| formula | space group | case | functional | remark | result |
|---|---|---|---|---|---|
| SiCl₃(a) → SiCl₂(a) + Cl(a) on Si-terminated NiSi₂(111) predosed to a coverage of 7.8 O atoms/nm² | - | 1.15 nm² cell | harmonic transition-state theory on optB88-vdW//rev-vdW-DF2 | the same calculation in rev-vdW-DF2 missed its lab check on clean surfaces' barriers; the surface itself rearranges; the layer rearranges into a lower form than its reference; the layer has a lower arrangement that the search missed; counts from the reactant's rearranged layer; the search may have missed a lower arrangement of the layer; may include a further rebuilding of the surface; may be too fast, as any rise to the separated fragments isn't counted | log₁₀ of the forward rate constant k_f (s⁻¹) at 200 °C 9.5; log₁₀ of the forward rate constant k_f (s⁻¹) at 300 °C 10.1; log₁₀ of the forward rate constant k_f (s⁻¹) at 400 °C 10.4 |
| non-crystalline In-Ga oxide of metal composition In:Ga = 1:1 | - | Ga atom (neighbours O at 1.84, 1.85, 1.86 and 1.91 Å; nearest metal In at 2.92 Å; 3.78 Å from the defect) at an O vacancy holding one H (charge 0; as H on metal; the missing O was bonded to 1 In and 2 Ga; nearest metals Ga at 2.0 Å, Ga at 2.3 Å, In at 2.4 Å, In at 2.7 Å and In at 3.5 Å) | HSE06 on r²SCAN geometries | not checked against measurements; a learned potential made the glass; this method's Ga and In couplings were 30 to 70% too small in two measured radicals; the isotropic part lacks core polarization; this form is never the stable one in HSE06 | isotropic average Tr(A)/3 of the ⁶⁹Ga hyperfine tensor 72.4 MHz; ⁶⁹Ga principal hyperfine coupling (smallest in magnitude) 67.7 MHz; principal value of A(⁶⁹Ga) with the second-largest magnitude 68.0 MHz; largest-magnitude principal value of the ⁶⁹Ga hyperfine tensor 81.4 MHz |
| Ge monovacancy near the interface between Al₂O₃ and Ge(001) | - | 0.6 Å into the Ge from interface 1, the upper (001) face of Ge against Al2O3, at a site bonded to 2 Ge + 2 O | HISS | one site in one model; the defect moves or rebonds away from this site; includes a wider rearrangement of the stack; its rebonding leaves an atom further out short of a bond; not converged with the cell's size; the same calculation in HSE06 missed its lab check | -2/-4 trap level above the germanium valence band edge 0.82 eV |
| amorphous In-Zn oxide (In:Zn = 1:2) | - | O atom (neighbours Zn at 1.92 Å (which has 4 O), In at 2.08 Å (4 O), In at 2.15 Å (5 O), Zn at 2.19 Å (5 O); 3.19 Å from the defect) at interstitial H (charge -1; as H on metal; nearest metals In at 1.8 Å, Zn at 1.9 Å, Zn at 2.1 Å, In at 2.9 Å and In at 2.9 Å) | LAK ΔSCF on r²SCAN geometries | not checked against measurements; a learned potential made the glass; usually not the lowest form at this charge; without the cell's charged background, about 0.2 eV higher per unit of positive charge | O 1s BE shift vs. mean O BE of the defect-free film -0.04 eV |
| near-interface V_O–H defect in the o-Hf₀.₅Zr₀.₅O₂(100)/a-SiO₂ stack | - | 0.3 Å into the orthorhombic Hf0.5Zr0.5O2 from interface 2 | HSE06 | one site in one model; the defect moves or rebonds away from this site; the passivant doesn't stay bonded at the defect; a nearby site is lower; a lower state of another sort isn't counted; includes a wider rearrangement of the stack; its depth differs with its charge; not checked against measurements | binding energy (positive if bound) relative to interstitial H 2.8 Å into the amorphous SiO2 (Fermi level at the VBM of orthorhombic Hf0.5Zr0.5O2) -0.29 eV; binding energy (positive if bound) relative to interstitial H 2.8 Å into the amorphous SiO2 (Fermi level at mid-gap of orthorhombic Hf0.5Zr0.5O2) -0.29 eV |
| ZrSiO4 | I41/amd | N on O's site next to N on O's site, charge 0, atom: N with 1 N at 1.52 Å, 1 Si at 1.70 Å and 1 Zr at 2.07 Å, part of the defect | PBEsol ΔSCF on r²SCAN geometries | such values missed their lab check | ΔE_B(N 1s) relative to N_O (q = -1) 2.36 eV |
| CoCl2(10-14) with one added CoCl2 unit | - | reaction Co* + 2 Cl* + 2 C2H6(g) → Co(C2H5)2(g) + 2 HCl(g) at the added Co atom (originally bonded to 4 Cl), 1.49 nm² cell | RPBE//r²SCAN+rVV10 | r2SCAN+rVV10 missed its lab check on which materials etch; another spin state is close in energy; its electronic state is in doubt | overall reaction energy, normalised to the number of atoms removed 3.93 eV |
| β-Si₃N₄(0001) (NH₂: 6.0/nm², NH: 6.0/nm²) | - | reaction N-H* + As(NMe2)3 → N-As(NMe2)2* + HNMe2 (first ligand exchange), 1.50 nm² cell | HSE06-D3(BJ)//r²SCAN+rVV10 with a ωB97M-V cluster correction | not checked against measurements | energy change on reactant adsorption (adsorbed minus separated) -0.69 eV; ΔE_rxn (separated reactants → separated products) -0.62 eV; ΔE (separated reactants → adsorbed products, before desorption) 0.65 eV |
| amorphous 1:4:1 indium-gallium-zinc oxide | - | In atom (bonded to 5 O; 3.69 Å from the defect) at an O vacancy holding two H (charge 0; as two H on metals; the missing O was bonded to 3 Ga; nearest metals Ga at 2.1 Å, Ga at 2.3 Å, Ga at 2.9 Å, Zn at 3.0 Å and Ga at 3.2 Å) | r2SCAN | such values missed their lab check, which had only other elements; a learned potential made the glass; includes a lasting rearrangement of the glass | ¹¹⁵In C_Q -201 MHz; quadrupolar asymmetry parameter η_Q 0.27 |
| α-cristobalite SiO₂(101) with 4.9 Q³ silanols/nm² | - | C atom (in C4H12NO3Si; bonded to 3 H and N; one of 2 alike) of the adsorbed product of the step O-SiMe2(NMe2)* + O3 → O-SiMe(NMe2)(OOOMe)* (earlier: SiMe2(NMe2)2 binds at O-H and loses NMe2 as HNMe2), coverage 0.61 per nm² | r²SCAN+rVV10 | the product may have lower forms | r(C-H) 1.09 Å; r(C-N) 1.47 Å; perpendicular height above the outermost heavy atom of the adsorbate-free substrate 1.7 Å |
| Si(110) with a monolayer of H (one on each outermost Si atom) | - | etch step (*Si)(*SiH)2Si• + COF2(g) → (*Si)(*SiH)2SiF + COF(g) (the dangling bond taking F from COF2), 1.25 nm² cell | r²SCAN+rVV10 | - | ZPE correction to the activation energy from the adsorbed state -0.07 eV; zero-point energy difference, transition state minus isolated reactants -0.06 eV; vibrational zero-point correction to ΔE_ads of the unreacted molecule 0.01 eV; vibrational zero-point energy of the separated products relative to that of the separated reactants -0.08 eV |
| surface Ni(CO)₄ splitting into Ni(CO)₃ and CO, all adsorbed, on Ni/Si-terminated NiSi(111) precovered with 2.6 N(CH₃)₂ per nm² | - | 1.16 nm² cell | r²SCAN+rVV10//rev-vdW-DF2 | the same calculation in rev-vdW-DF2 missed its lab check on clean surfaces' barriers; the layer rearranges into a higher form than its reference, and a lower one may exist; any barrier to entering the layer is left out | apparent activation energy relative to the gas-phase reactant -0.27 eV |
| an extra Ar atom in amorphous Ta2N | - | in one cell, at the most stable site, with nearby atoms Ta 2.55, N 2.60, Ta 2.64, N 2.65, Ta 2.69, N 2.73, N 2.80, Ta 3.01, Ta 3.05, Ta 3.20 Å away, without zero-point energy | RPBE on rescaled r²SCAN geometries | not checked against measurements; a most stable site has a host atom moved to another place, and a lower one may have been missed; a learned potential made the glass | incorporation energy at the most stable site per atom, relative to Ar gas 4.42 eV |
| non-crystalline Ga-Zn oxide of metal composition Ga:Zn = 2:1 | - | O atom (neighbours Ga at 1.87 Å (which has 4 O), Ga at 1.89 Å (4 O), Zn at 1.99 Å (4 O)), defect-free, quenched sample 8 | r²SCAN ΔSCF | not checked against measurements; a learned potential made the glass | O 1s BE shift vs. mean O BE of the defect-free film 0.19 eV |
| amorphous Ga-Zn oxide (Ga:Zn = 1:5) | - | O atom (bonded to 1 Ga and 3 Zn; 2.76 Å from the defect) at interstitial H (charge -1; as a hydroxyl; nearest metals Zn at 2.3 Å, Zn at 2.3 Å, Zn at 2.4 Å, Zn at 2.6 Å and Zn at 2.9 Å) | r2SCAN | such values missed their lab check; a learned potential made the glass; it may ionize in a larger cell; metals trap two of the electrons, and in HSE06 such forms are almost never as stable as charge +1; includes a lasting rearrangement of the glass | ¹⁷O quadrupole coupling constant (C_Q) -3.40 MHz; quadrupolar asymmetry parameter η_Q 0.29 |
| non-crystalline Ga-Zn oxide of metal composition Ga:Zn = 1:2 | - | O atom (bonded to 1 Ga and 2 Zn; 2.83 Å from the defect) at interstitial H (charge +1; as a hydroxyl; nearest metals Ga at 2.4 Å, Zn at 2.4 Å, Zn at 2.5 Å, Zn at 2.9 Å and Zn at 3.0 Å) | r2SCAN | not checked against measurements; a learned potential made the glass; includes a lasting rearrangement of the glass; without the cell's charged background, about 0.2 eV higher per unit of positive charge; with the core hole its sign may differ | O 1s binding energy shift in the initial-state approximation, relative to the O mean in the pristine film 0.16 eV; ΔE_B(O 1s, initial state) with respect to the same site in the defect-free cell 0.14 eV |
| gaseous SiMe2(OSiMe3)2 | - | name: octamethyltrisiloxane | G0W0@ωB97X-D3(BJ)//ωB97X-D3(BJ) | - | negative of the energy of occupied level 1 relative to vacuum, counted from the highest, degenerate levels grouped 10.3 eV; negative of the energy of occupied level 2 relative to vacuum, counted from the highest, degenerate levels grouped 10.5 eV; negative of the energy of occupied level 3 relative to vacuum, counted from the highest, degenerate levels grouped 10.7 eV; negative of the energy of occupied level 4 relative to vacuum, counted from the highest, degenerate levels grouped 11.0 eV; negative of the energy of occupied level 5 relative to vacuum, counted from the highest, degenerate levels grouped 12.0 eV; negative of the energy of occupied level 6 relative to vacuum, counted from the highest, degenerate levels grouped 12.0 eV |
| MgO | - | Ni atom occupying a Mg lattice site (Ni(Mg)), net spin 1 μB at charge +1 and 2 μB at charge 0 | r2SCAN | such barriers missed their lab check, and real ones can be far lower | classical activation energy for electron capture at charge +1, from the CC diagram 2.09 eV |
| 4H-SiC | P63mc | Be on Si's site next to Ti on Si's site, on the hexagonal site of Si and the quasi-cubic site of Si, net spin 2 μB at charge 0 and 1 μB at charge -1 | HSE06 | the spin is unsure | mass-weighted lattice relaxation ΔQ between the 0 and -1 charge states 0.98 amu^½ Å; maximum atomic displacement between charge states 0 and -1 0.20 Å |
| CHC(ads) → C2(ads) + H(ads) on Al-terminated Ni₂Al₃(10-11) | - | - | r²SCAN+rVV10//rev-vdW-DF2 | the same calculation in rev-vdW-DF2 missed its lab check | activation energy from the adsorbed reactant 1.04 eV |
| gas-phase reaction In(CH₃)₃ + CH₃SH → In(CH₃S)(CH₃)₂ + CH₄ | - | - | transition-state theory with Eckart tunneling on ωB97M-V//ωB97X-D3(BJ) | this method missed its lab check on rates | log10 of the per-collision reaction probability at 100 °C in the high-pressure limit -11.3; log10 of the per-collision reaction probability at 200 °C in the high-pressure limit -10.1; log10 of the per-collision reaction probability at 300 °C in the high-pressure limit -9.3; log10 of the per-collision reaction probability at 400 °C in the high-pressure limit -8.7 |
| amorphous Zn₂SiO₄ with one added Co atom | - | mean over cells' lowest sites | HSE06 on r²SCAN geometries | not checked against measurements; a learned potential made the glass | (+3/+2) level relative to the valence band maximum 0.45 eV |
| isolated neutral Re–Tl diatomic system | - | lowest electronic state found, relative to the separate atoms | scalar-relativistic r²SCAN | not checked against measurements | two-body interaction energy at 0.45 Å separation 7973.9 eV; two-body interaction energy at 0.5 Å separation 5541.8 eV; two-body interaction energy at 0.6 Å separation 2857.0 eV; two-body interaction energy at 0.7 Å separation 1590.3 eV; two-body interaction energy at 0.8 Å separation 924.8 eV; two-body interaction energy at 0.9 Å separation 556.6 eV |
| heavily doped CdTe (F-43m) with 1.56% substitution of Cd by In ([In] = 2.3×10²⁰ cm⁻³) | - | periodic array of neutral dopants, at the undoped r2SCAN+rVV10 lattice, no spin-orbit coupling | r2SCAN | not checked against measurements | doping-induced shift of the lowest level of the split conduction band edge -0.079 eV; spectral weight of the lowest CBM-derived level 92 %; doping-induced shift of the second-lowest level of the split conduction band edge 0.502 eV; spectral weight of the second-lowest level of the split conduction band edge 8 % |